Calculated properties

1. Pt5Ni, (010) slab, roughly 12 Å in thickness, outermost Pt sites occupied by Cu: r2SCAN (remark: doubtful) near-Fermi-level density of states (DOS, window half-width ≈ 0.2 eV) 0.885 states/eV per atom
2. tetragonal RhCo2Ni2Al5 (P4/mmm, No. 123), (1 1 0) facet, 6.1 Å thick layer: r2SCAN near-Fermi-level density of states (DOS, window half-width ≈ 0.2 eV) 0.409 states/eV per atom, maximum spin magnetic moment on a single atom 1.031 μ_B
3. monoclinic Sr2PtZn (P2_1/m, No. 11), (0 1 0) facet, 6.6 Å thick layer: r2SCAN+SOC near-Fermi-level density of states (DOS, window half-width ≈ 0.2 eV) 0.459 states/eV per atom
4. orthorhombic CuSbSe (Pmn2_1, No. 31), (1 0 0) facet, 9.6 Å thick layer: PBEsol near-Fermi-level density of states (DOS, window half-width ≈ 0.2 eV) 0.372 states/eV per atom
5. Ti2TaGe (P4/mmm), (110) surface, 11.7 Å film: PBEsol near-Fermi-level density of states (DOS, window half-width ≈ 0.2 eV) 0.960 states/eV per atom
6. tetragonal Mg2Pd3Zn (P4/mmm, No. 123): LDA near-Fermi-level density of states (DOS, window half-width ≈ 0.2 eV) 0.287 states/eV per atom
7. tetragonal Pt8Ge (I4/mmm, No. 139), (1 0 0) facet, 16.5 Å thick layer: r2SCAN+SOC near-Fermi-level density of states (DOS, window half-width ≈ 0.2 eV) 0.993 states/eV per atom
8. hexagonal SrAuAs (P-6m2, No. 187), (11-20) facet, 6.6 Å thick layer: MS-B86bl near-Fermi-level density of states (DOS, window half-width ≈ 0.2 eV) 0.195 states/eV per atom
9. tetragonal V4Fe5Ga (P4/mmm, No. 123), (1 1 0) facet, 8.0 Å thick layer: r2SCAN (remark: doubtful) near-Fermi-level density of states (DOS, window half-width ≈ 0.2 eV) 0.839 states/eV per atom, spin polarisation near the Fermi level -23.88 %, maximum spin magnetic moment on a single atom 2.070 μ_B
10. monoclinic Sc3Se2S2 (C2/m, No. 12), (0 0 1) facet, 19.1 Å thick layer: r2SCAN near-Fermi-level density of states (DOS, window half-width ≈ 0.2 eV) 0.310 states/eV per atom
11. Heusler TaCo2Al, (1 1 0) facet, 4.2 Å thick layer: PBEsol near-Fermi-level density of states (DOS, window half-width ≈ 0.2 eV) 1.105 states/eV per atom, maximum spin magnetic moment on a single atom 0.000 μ_B
12. TiZn3 (P63/mmc), (0001) surface, 6.4 Å film: PBEsol near-Fermi-level density of states (DOS, window half-width ≈ 0.2 eV) 0.951 states/eV per atom
13. tetragonal ordered W0.5Mo0.5GeSi (P4/mmm, No. 123), (1 1 0) facet, 6.9 Å thick layer: r2SCAN+SOC near-Fermi-level density of states (DOS, window half-width ≈ 0.2 eV) 0.692 states/eV per atom
14. monoclinic PtPd5 (C2/m, No. 12), (0 1 0) facet, 12.4 Å thick layer: optB86b-vdW near-Fermi-level density of states (DOS, window half-width ≈ 0.2 eV) 2.234 states/eV per atom
15. Pb2RuBiO6, (001) film, about 8 Å thick (on the ordered crystal's own axes), with Sn for the outermost Pb: PBEsol near-Fermi-level density of states (DOS, window half-width ≈ 0.2 eV) 0.345 states/eV per atom, spin polarisation near the Fermi level 22.42 %, maximum spin magnetic moment on a single atom 1.103 μ_B
16. ZrCd (P4/nmm), (101) surface, 8.7 Å film: PBEsol near-Fermi-level density of states (DOS, window half-width ≈ 0.2 eV) 1.017 states/eV per atom
17. hexagonal BaNi2Si (P6_3/mmc, No. 194): r2SCAN+rVV10 near-Fermi-level density of states (DOS, window half-width ≈ 0.2 eV) 0.698 states/eV per atom
18. La2SnSe5, (100) slab, roughly 12 angstroms thick, using the ordered phase's crystallographic axes: TM near-Fermi-level density of states (DOS, window half-width ≈ 0.2 eV) 0.120 states/eV per atom
19. CaZrIr2 (P4/mmm), (110) surface, 4.5 Å film: r2SCAN near-Fermi-level density of states (DOS, window half-width ≈ 0.2 eV) 0.532 states/eV per atom
20. rhombohedral Sc4Cu2ZnAl (R-3m, No. 166), (11-20) facet, 4.6 Å thick layer: HSE06 near-Fermi-level density of states (DOS, window half-width ≈ 0.2 eV) 0.657 states/eV per atom
21. tetragonal Sr8Ca (I4/mmm, No. 139), (0 0 1) facet, 5.9 Å thick layer: HSE06 (remark: doubtful) near-Fermi-level density of states (DOS, window half-width ≈ 0.2 eV) 1.066 states/eV per atom
22. TaCo2Te3 (P21/m), sheet, 2 layers: rev-vdW-DF2 near-Fermi-level density of states (DOS, window half-width ≈ 0.2 eV) 0.757 states/eV per atom, spin polarisation near the Fermi level -14.08 %, maximum spin magnetic moment on a single atom 1.161 μ_B
23. tetragonal YZrGe (I4/mmm, No. 139), (0 0 1) facet, 7.9 Å thick layer: HSE06 near-Fermi-level density of states (DOS, window half-width ≈ 0.2 eV) 0.783 states/eV per atom
24. Zr2ZnN (R-3m), (11-20) surface, 6.5 Å film: HSE06 near-Fermi-level density of states (DOS, window half-width ≈ 0.2 eV) 0.532 states/eV per atom